Simulation summary

## inverse perovskite LiSrH<sub>3</sub> (Pm-3m, No. 221)
DFT-PBE results
ΔE<sub>f</sub>: -0.53 eV per atom

## SnBi2Se4 (I-4m2)
DFT-r2SCAN results
ΔE<sub>f</sub>: -0.33 eV per atom

## TaMnB<sub>2</sub> (Amm2, No. 38)
PET-OMat-S (machine-learned potential) results
ΔE<sub>f</sub>: -0.58 eV per atom

## Pb<sub>2</sub>BiNbO<sub>6</sub> (P4/mmm, No. 123)
vdW-DF-C09 results
remark: doubtful: it includes the strain energy of another functional's geometry
ΔE<sub>f</sub>: -1.64 eV per atom

## CdZn<sub>7</sub>S<sub>6</sub>Te<sub>2</sub> (P3m1, No. 156)
DFT-PBEsol results
ΔE<sub>f</sub>: -0.63 eV per atom

## Ni<sub>2</sub>SO (P4/mmm, No. 123)
PW91 results
remark: doubtful
ΔE<sub>f</sub>: -0.27 eV per atom

## Sr<sub>2</sub>ZrTiO<sub>6</sub> (P4/mmm, No. 123)
AM05 results
remark: doubtful: it includes the strain energy of another functional's geometry
ΔE<sub>f</sub>: -3.32 eV per atom

## ordered Sn<sub>0.25</sub>Si<sub>0.25</sub>Ge<sub>0.5</sub> (P2, No. 3)
DFT-PBEsol results
remark: doubtful: it includes the strain energy of another functional's geometry
ΔE<sub>f</sub>: 0.20 eV per atom

## Co<sub>2</sub>Ti<sub>4</sub>Ge<sub>5</sub> (Ibam, No. 72)
DFT-PBE results
ΔE<sub>f</sub>: -0.49 eV per atom

## RuScSr2O6 (R-3)
AM05 results
remark: doubtful: it includes the strain energy of another functional's geometry
ΔE<sub>f</sub>: -2.57 eV per atom

## SrBaTi<sub>2</sub>O<sub>6</sub> (Amm2, No. 38)
DFT-r2SCAN results
ΔE<sub>f</sub>: -3.43 eV per atom

## GaB<sub>5</sub>N<sub>4</sub>P<sub>2</sub> (Cm, No. 8)
PBE+D3(BJ) results
ΔE<sub>f</sub>: -0.32 eV per atom

## YCoTeSe (P3m1, No. 156)
PET-OMat-S (machine-learned potential) results
remark: doubtful: it relaxed to a cell whose proportions differ from the given one's by over 8%
ΔE<sub>f</sub>: -0.84 eV per atom

## InSb<sub>3</sub>Se<sub>6</sub>, sheet
DFT-PBEsol results
ΔE<sub>f</sub>: -0.30 eV per atom

## WTaS<sub>2</sub>Se<sub>2</sub> (Pm, No. 6)
r²SCAN+D3(BJ) results
ΔE<sub>f</sub>: -0.93 eV per atom

## LiAuTe (Fddd, No. 70)
MACE-MPA-0 (machine-learned potential) results
ΔE<sub>f</sub>: -0.54 eV per atom

## SmScNi2Pb (P42/mnm)
DFT-PBE results
ΔE<sub>f</sub>: -0.43 eV per atom

## Na2TlAlCl6 (P4/mmm)
DFT (LDA) results
ΔE<sub>f</sub>: -1.31 eV per atom

## RbHgBr<sub>3</sub> (Pm-3m, No. 221)
DFT (LDA) results
ΔE<sub>f</sub>: -1.28 eV per atom

## TiVO<sub>4</sub> (Cmmm, No. 65)
WC results
ΔE<sub>f</sub>: -2.95 eV per atom

## SiO<sub>2</sub> (P1, No. 1)
DFT-PBE results
ΔE<sub>f</sub>: -2.67 eV per atom
expt.: SiO2 (trigonal, P3121): formation enthalpy -910.86 kJ/mol, or -3.1468 eV/atom (298 K)

## KLiTa<sub>2</sub>O<sub>6</sub> (R3m, No. 160)
SevenNet-0 (machine-learned potential) results
ΔE<sub>f</sub>: -2.32 eV per atom

## NaCuH2O2 (Pm)
PBE+D4 results
remark: doubtful: it includes the strain energy of another functional's geometry
ΔE<sub>f</sub>: -0.88 eV per atom

## In<sub>2</sub>CN (P4/mmm, No. 123)
DFT (LDA) results
ΔE<sub>f</sub>: 0.77 eV per atom